Computed values

When GeMoO4 (space group I41md) is calculated with r²SCAN+U, the mean on site force constant (Ge) is 341 N/m, the mean on site force constant (Mo) is 478 N/m and the mean on site force constant (O) is 249 N/m.
We ran DFT (r2SCAN) on RhAsS (space group Pca2$_1$, No. 29) and found that its mean on site force constant (Rh) is 278 N/m, its mean on site force constant (As) is 239 N/m and its mean on site force constant (S) is 205 N/m.
We ran DFT (r2SCAN) on K$_2$B$_6$H$_6$ (space group Fm$\bar{3}$m, No. 225) and found that its mean on site force constant (K) is 27 N/m, its mean on site force constant (B) is 436 N/m and its mean on site force constant (H) is 143 N/m.
We ran DFT (r2SCAN) on the hafnium titanium nitride Hf$_2$TiN (space group Immm, No. 71) and found that its mean on site force constant (Hf) is 196 N/m, its mean on site force constant (Ti) is 193 N/m and its mean on site force constant (N) is 239 N/m.
When ordered ZnSn$_{0.5}$Si$_{0.5}$N$_2$ (space group Pmn2$_1$, No. 31) is calculated with DFT (r2SCAN), the mean on site force constant (Zn) is 163 N/m, the mean on site force constant (Sn) is 365 N/m, the mean on site force constant (Si) is 515 N/m and the mean on site force constant (N) is 309 N/m.
When K$_2$Mn$_3$(HPO$_3$)$_4$ (space group R$\bar{3}$m, No. 166) is calculated with r²SCAN+U, the mean on site force constant (K) is 43 N/m, the mean on site force constant (Mn) is 135 N/m, the mean on site force constant (H) is 159 N/m, the mean on site force constant (P) is 971 N/m and the mean on site force constant (O) is 321 N/m.
When Mg$_2$P$_2$Se$_6$ (space group R$\bar{3}$, No. 148) is calculated with r²SCAN+rVV10, the mean on site force constant (Mg) is 72 N/m, the mean on site force constant (P) is 307 N/m and the mean on site force constant (Se) is 126 N/m.
When La$_2$PN (space group P2/c, No. 13) is calculated with DFT (r2SCAN), the mean on site force constant (La) is 139 N/m, the mean on site force constant (P) is 99 N/m and the mean on site force constant (N) is 94 N/m.
We ran DFT (r2SCAN) on the scandium telluride Sc$_5$Te$_3$ (space group P6$_3$/mcm, No. 193) and found that its mean on site force constant (Sc) is 92 N/m and its mean on site force constant (Te) is 124 N/m.
We ran DFT (r2SCAN) on the barium calcium iridium oxide Ba$_3$CaIrO$_6$ (space group R$\bar{3}$c, No. 167) and found that its mean on site force constant (Ba) is 102 N/m, its mean on site force constant (Ca) is 156 N/m, its mean on site force constant (Ir) is 537 N/m and its mean on site force constant (O) is 134 N/m.
We ran DFT (r2SCAN) on Ag3F4 (space group P63/m) and found that its mean on site force constant (Ag) is 97 N/m and its mean on site force constant (F) is 49 N/m.
We ran DFT (r2SCAN) on the cesium scandium sulfide CsSc$_5$S$_8$ (space group C2/m, No. 12) and found that its mean on site force constant (Cs) is 26 N/m, its mean on site force constant (Sc) is 142 N/m and its mean on site force constant (S) is 115 N/m.
We ran DFT (r2SCAN) on RbBe$_2$PH$_2$ (space group Cmcm, No. 63) and found that its mean on site force constant (Rb) is 28 N/m, its mean on site force constant (Be) is 168 N/m, its mean on site force constant (P) is 176 N/m and its mean on site force constant (H) is 80 N/m.
When Ca2Pd2In (space group C2/c) is calculated with DFT (r2SCAN), the mean on site force constant (Ca) is 56 N/m, the mean on site force constant (Pd) is 81 N/m and the mean on site force constant (In) is 104 N/m.
When Ge$_3$Sb$_2$O$_9$ (space group P6$_3$/m, No. 176) is calculated with r²SCAN+rVV10, the mean on site force constant (Ge) is 594 N/m, the mean on site force constant (Sb) is 305 N/m and the mean on site force constant (O) is 271 N/m.
When half-Heusler HfIrSb (space group F-43m) is calculated with DFT (r2SCAN), the mean on site force constant (Hf) is 219 N/m, the mean on site force constant (Ir) is 221 N/m and the mean on site force constant (Sb) is 195 N/m.
When K$_3$Rh(C$_2$O$_4$)$_2$Cl$_2$·4H$_2$O (space group C2/m, No. 12) is calculated with DFT (r2SCAN), the mean on site force constant (K) is 37 N/m, the mean on site force constant (Rh) is 497 N/m, the mean on site force constant (H) is 283 N/m, the mean on site force constant (C) is 854 N/m, the mean on site force constant (O) is 476 N/m and the mean on site force constant (Cl) is 77 N/m.
We ran r²SCAN+rVV10 on ordered Ba$_{0.5}$Sr$_{0.5}$S (space group P4/nmm, No. 129) and found that its mean on site force constant (Ba) is 87 N/m, its mean on site force constant (Sr) is 70 N/m and its mean on site force constant (S) is 70 N/m.
When Ba$_2$ZnS$_2$F$_2$ (space group P$\bar{4}$m2, No. 115) is calculated with DFT (r2SCAN), the mean on site force constant (Ba) is 107 N/m, the mean on site force constant (Zn) is 80 N/m, the mean on site force constant (S) is 83 N/m and the mean on site force constant (F) is 69 N/m.
We ran DFT (r2SCAN) on the copper zinc manganese sulfide CuZn$_2$MnS$_4$ (space group I$\bar{4}$2m, No. 121) and found that its mean on site force constant (Cu) is 83 N/m, its mean on site force constant (Zn) is 106 N/m, its mean on site force constant (Mn) is 134 N/m and its mean on site force constant (S) is 141 N/m.
We ran DFT (r2SCAN) on Gd3WO6Cl3 (space group P63/m) and found that its mean on site force constant (Gd) is 150 N/m, its mean on site force constant (W) is 687 N/m, its mean on site force constant (O) is 224 N/m and its mean on site force constant (Cl) is 80 N/m.
We ran r²SCAN+rVV10 on the barium strontium antimonide Ba$_2$SrSb$_2$ (space group P$\bar{3}$m1, No. 164) and found that its mean on site force constant (Ba) is 60 N/m, its mean on site force constant (Sr) is 35 N/m and its mean on site force constant (Sb) is 64 N/m.
When the calcium oxide CaO (space group P6$_3$/mmc, No. 194) is calculated with DFT (r2SCAN), the mean on site force constant (Ca) is 162 N/m and the mean on site force constant (O) is 130 N/m.
When Cu2CdGeTeS3 (space group Cm) is calculated with DFT (r2SCAN), the mean on site force constant (Cu) is 58 N/m, the mean on site force constant (Cd) is 84 N/m, the mean on site force constant (Ge) is 203 N/m, the mean on site force constant (Te) is 139 N/m and the mean on site force constant (S) is 136 N/m.
When NiCoFeF6 (space group P42nm) is calculated with r²SCAN+U, the mean on site force constant (Ni) is 230 N/m, the mean on site force constant (Co) is 210 N/m, the mean on site force constant (Fe) is 196 N/m and the mean on site force constant (F) is 118 N/m.
We ran DFT (r2SCAN) on Cs2CuF4 (space group Cmce) and found that its mean on site force constant (Cs) is 43 N/m, its mean on site force constant (Cu) is 244 N/m and its mean on site force constant (F) is 80 N/m.
We ran DFT (r2SCAN) on the palladium boride Pd$_5$B$_2$ (space group C2/c, No. 15) and found that its mean on site force constant (Pd) is 154 N/m and its mean on site force constant (B) is 109 N/m.
We ran DFT (r2SCAN) on arsenopyrite-type RuSbTe (space group P2$_1$/c, No. 14) and found that its mean on site force constant (Ru) is 249 N/m, its mean on site force constant (Sb) is 161 N/m and its mean on site force constant (Te) is 202 N/m.
We ran r²SCAN+rVV10 on HfSnSe4 (space group C2/m) and found that its mean on site force constant (Hf) is 124 N/m, its mean on site force constant (Sn) is 132 N/m and its mean on site force constant (Se) is 104 N/m.
When CuScOS (space group R$\bar{3}$m, No. 166) is calculated with DFT (r2SCAN), the mean on site force constant (Cu) is 69 N/m, the mean on site force constant (Sc) is 177 N/m, the mean on site force constant (O) is 173 N/m and the mean on site force constant (S) is 137 N/m.
We ran r²SCAN+rVV10 on SrMgSe2 (space group R-3m) and found that its mean on site force constant (Sr) is 90 N/m, its mean on site force constant (Mg) is 50 N/m and its mean on site force constant (Se) is 86 N/m.
We ran r²SCAN+rVV10 on the silver magnesium tin selenide Ag$_2$MgSnSe$_4$ (space group I$\bar{4}$2m, No. 121) and found that its mean on site force constant (Ag) is 52 N/m, its mean on site force constant (Mg) is 88 N/m, its mean on site force constant (Sn) is 185 N/m and its mean on site force constant (Se) is 116 N/m.